{"compound": "monoclinic Au2H2PCl", "space_group": "No. 6", "method": "PBE+D3(BJ)", "remark": "doubtful", "hole conductivity effective mass (directional harmonic mean) [m_e]": 0.209}
{"compound": "rhombohedral zinc manganese sulfide ZnMnS2", "space_group": "No. 160", "method": "GGA-PBEsol", "remark": "not the ground state; doubtful: the gap is so narrow that the bands may be inverted", "hole conductivity effective mass (directional harmonic mean) [m_e]": 0.385}
{"compound": "cubic strontium hafnium tin oxide Sr2HfSnO6", "space_group": "No. 225", "system": "external pressure of 4 GPa", "method": "GGA-PBE", "remark": "doubtful", "hole conductivity effective mass (directional harmonic mean) [m_e]": 1.250}
{"compound": "orthorhombic ordered Al0.5Ga0.5BN2", "space_group": "No. 38", "system": "+2% [001] uniaxial strain", "method": "r2SCAN meta-GGA", "hole conductivity effective mass (directional harmonic mean) [m_e]": 0.618, "E_strain [meV atom⁻¹]": 4.421, "longitudinal stress in uniaxial tension (+) or compression (−) [GPa]": 8.880}
{"compound": "ilmenite magnesium metastannate", "system": "external pressure of 2.5 GPa", "method": "PBE+D3", "hole conductivity effective mass (directional harmonic mean) [m_e]": 2.044}
{"compound": "tetragonal ordered Ge0.5Si0.5O2", "space_group": "No. 109", "system": "-1% [110] uniaxial strain", "method": "revPBE+D3(BJ)", "hole conductivity effective mass (directional harmonic mean) [m_e]": 1.347}
{"compound": "SrYZnTaO6", "space_group": "F-43m", "system": "on the lattice of SrLaZnTaO6", "method": "GGA-PBE", "remark": "doubtful", "hole conductivity effective mass (directional harmonic mean) [m_e]": 0.722}
{"compound": "platinum palladium sulfide PtPdS4", "system": "sheet, biaxial in-plane strain ε = -3%", "method": "rev-vdW-DF2", "remark": "doubtful", "hole conductivity effective mass (directional harmonic mean) [m_e]": 2.145}
{"compound": "tetragonal lanthanum scandate", "space_group": "No. 140", "method": "GGA-PBE", "hole conductivity effective mass (directional harmonic mean) [m_e]": 0.799}
{"compound": "2H-MoTe2", "space_group": "P63/mmc", "system": "at 1.5 GPa", "method": "DFT-LDA", "hole conductivity effective mass (directional harmonic mean) [m_e]": 1.279}
{"compound": "rhombohedral LaSbSc2O6", "space_group": "No. 155", "system": "external pressure of 4 GPa", "method": "GGA-PBEsol", "hole conductivity effective mass (directional harmonic mean) [m_e]": 1.374}
{"compound": "monoclinic ordered Ta0.5Nb0.5VO5", "space_group": "No. 6", "system": "+1% [010] uniaxial strain", "method": "GGA-PBE", "hole conductivity effective mass (directional harmonic mean) [m_e]": 2.552, "E_strain [meV atom⁻¹]": 0.741, "longitudinal stress in uniaxial tension (+) or compression (−) [GPa]": 1.935}
{"compound": "monoclinic ordered GeS0.5Te0.5", "space_group": "No. 8", "system": "+2% equibiaxial strain in (001)", "method": "r2SCAN meta-GGA", "remark": "doubtful: the gap is so narrow that the bands may be inverted", "hole conductivity effective mass (directional harmonic mean) [m_e]": 0.305}
{"compound": "tungsten diselenide", "system": "sheet", "method": "GGA-PBEsol", "hole conductivity effective mass (directional harmonic mean) [m_e]": 0.433}
{"compound": "triclinic ordered Sn0.5Ge0.5Se0.5S1.5", "space_group": "No. 1", "system": "-0.5% [001] uniaxial strain", "method": "GGA-PBEsol", "remark": "doubtful", "hole conductivity effective mass (directional harmonic mean) [m_e]": 0.514}
{"compound": "hexagonal scandium yttrium oxide ScYO3", "space_group": "No. 194", "method": "GGA-PBE", "remark": "doubtful", "hole conductivity effective mass (directional harmonic mean) [m_e]": 2.198}
{"compound": "Cs2Sn2Cl3Br3", "space_group": "Pmm2", "system": "+2.4% biaxial strain in the (001) plane", "method": "MS2", "hole conductivity effective mass (directional harmonic mean) [m_e]": 0.171}
{"compound": "monoclinic ordered ScIn0.5Ga0.5S3", "space_group": "No. 8", "system": "-2% equibiaxial strain in (001)", "method": "r2SCAN+rVV10", "hole conductivity effective mass (directional harmonic mean) [m_e]": 0.650}
{"compound": "Cs3Rb2Cl5", "space_group": "P4/mmm", "method": "GGA-PBE", "remark": "doubtful", "hole conductivity effective mass (directional harmonic mean) [m_e]": 1.790}
{"compound": "cubic RbSrLaMoO6", "space_group": "No. 216", "method": "SCAN", "remark": "doubtful", "hole conductivity effective mass (directional harmonic mean) [m_e]": 2.148}
{"compound": "monoclinic lutetium tantalum chloride LuTaCl8", "space_group": "No. 3", "method": "PBE+D3(BJ)", "remark": "doubtful", "hole conductivity effective mass (directional harmonic mean) [m_e]": 2.292}
{"compound": "orthorhombic zinc cadmium tungsten oxide Zn2CdWO6", "space_group": "No. 44", "method": "r2SCAN meta-GGA", "remark": "doubtful", "hole conductivity effective mass (directional harmonic mean) [m_e]": 1.312}
{"compound": "orthorhombic ordered Sn0.5Ge0.5O2", "space_group": "No. 31", "method": "LAK", "hole conductivity effective mass (directional harmonic mean) [m_e]": 1.556}
{"compound": "cubic ordered Mg0.5Cd0.5Ga2O4", "space_group": "No. 216", "method": "rSCAN", "remark": "doubtful", "hole conductivity effective mass (directional harmonic mean) [m_e]": 1.079}
{"compound": "MgZn4O5", "space_group": "R3m", "system": "+2% biaxial strain in the (10-10) plane", "method": "GGA-PBEsol", "hole conductivity effective mass (directional harmonic mean) [m_e]": 0.499, "E_strain [meV atom⁻¹]": 5.290, "half-trace of the in-plane stress tensor (compression negative) [GPa]": 3.697}
{"compound": "HfF2I2", "space_group": "Cmmm", "system": "at 0.5 GPa", "method": "PBE+D3(BJ)", "hole conductivity effective mass (directional harmonic mean) [m_e]": 0.708}
{"compound": "Ag5Cl4Br", "space_group": "C2/m", "method": "GFN1-xTB (tight binding)", "remark": "doubtful", "hole conductivity effective mass (directional harmonic mean) [m_e]": 0.874}
{"compound": "monoclinic GeSi2O6", "space_group": "No. 5", "system": "+2.4% equibiaxial strain in (001)", "method": "GGA-PBE", "remark": "doubtful", "hole conductivity effective mass (directional harmonic mean) [m_e]": 3.550}
{"compound": "YSi2NbO8", "space_group": "I-4m2", "method": "GGA-PBE", "hole conductivity effective mass (directional harmonic mean) [m_e]": 2.508, "GH [GPa]": 89.83, "Young's modulus (Voigt–Reuss–Hill average) [GPa]": 233.0, "C11 [GPa]": 351.9, "C12 [GPa]": 52.21}
{"compound": "tetragonal ordered BaZr0.5Ti0.5O3", "space_group": "No. 123", "method": "GGA-PBE", "remark": "doubtful", "hole conductivity effective mass (directional harmonic mean) [m_e]": 1.201}
{"compound": "tetragonal strontium calcium fluoride SrCa2F6", "space_group": "No. 139", "method": "GGA-PBE", "remark": "doubtful", "hole conductivity effective mass (directional harmonic mean) [m_e]": 2.190}
{"compound": "monoclinic nickel tin tantalum oxide NiSnTa2O8", "space_group": "No. 12", "method": "GGA-PBE", "remark": "doubtful", "hole conductivity effective mass (directional harmonic mean) [m_e]": 6.957}